Calculated properties

Compound & Symmetry & Case & Theory & Result \\
\hline
NbW3S3Se5 & Pm & As substituting for S (site 2 of 3), 1 in 6 & rev-vdW-DF2 & density of states within about 0.4 eV of the Fermi level 0.430 states/eV per atom \\
HfSb$_2$ & P4/nmm, #129 & titanium on the hafnium site, 1 out of 8 & r2SCAN meta-GGA & density of states within about 0.4 eV of the Fermi level 0.343 states/eV per atom \\
ScCoBN & P4/nmm, #129 & - & DFT (PBEsol) & density of states within about 0.4 eV of the Fermi level 0.364 states/eV per atom \\
Ca2Cu4Si3P & P4mm & neutral Si-on-P antisite, 40-atom cell & DFT-LDA & density of states within about 0.4 eV of the Fermi level 0.278 states/eV per atom \\
CsCl-type NiMn & - & - & DFT (PBEsol) & density of states within about 0.4 eV of the Fermi level 0.795 states/eV per atom; spin polarisation near the Fermi level -43.08 %; largest spin moment on one atom 3.419 μB \\
Y$_4$ZnPdAu$_2$Al$_8$ & Cm, #8 & - & r2SCAN meta-GGA & density of states within about 0.4 eV of the Fermi level 0.335 states/eV per atom; energy of mixing from Y2PdAuAl4 and Y2ZnAuAl4 in the Amm2 structure -2.951 meV/atom \\
La$_7$RuPt$_4$ & Cm, #8 & nickel on the platinum site (site 4 of 4), 1 out of 12 & HSEsol & density of states within about 0.4 eV of the Fermi level 0.603 states/eV per atom \\
La$_5$YAs$_6$ & C2/m, #12 & - & DFT (PBEsol) & density of states within about 0.4 eV of the Fermi level 0.183 states/eV per atom; shear modulus (Hill average) 43.20 GPa; Young's modulus (Hill average) 108.2 GPa; Poisson's ratio (Hill average) 0.252; longitudinal speed of sound in a polycrystal 4.599 km/s; transverse speed of sound in a polycrystal 2.649 km/s \\
Co$_2$NiCu$_3$ & P3m1, #156 & - & r2SCAN+rVV10 & density of states within about 0.4 eV of the Fermi level 0.685 states/eV per atom; spin polarisation near the Fermi level -54.56 %; largest spin moment on one atom 1.961 μB \\
permingeatite (Cu$_3$SbSe$_4$) & - & zirconium on the antimony site, 1 out of 4 & HSEsol & density of states within about 0.4 eV of the Fermi level 0.264 states/eV per atom \\
B$_2$CV$_6$ & R$\bar{3}$, #148 & - & r2SCAN-L & density of states within about 0.4 eV of the Fermi level 0.754 states/eV per atom \\
Co$_{10}$NiCu & P3m1, #156 & - & HSE03 & density of states within about 0.4 eV of the Fermi level 0.417 states/eV per atom; spin polarisation near the Fermi level -49.77 %; largest spin moment on one atom 2.045 μB \\